First-principles data

## AcBbA BcCaB-stacked bilayer In₂S₃ (α-In₂Se₃ structure) with the tetrahedral sides facing each other, stacking sequence read from the bottom up, capital letters denote anions
HSE06-D3(BJ) on r2SCAN+rVV10 geometries results
remark: not checked against measurements; a layer's own planes slip at some shifts, so it may keep its form only by symmetry
electrostatic potential difference (vacuum above minus vacuum below): 22.3 mV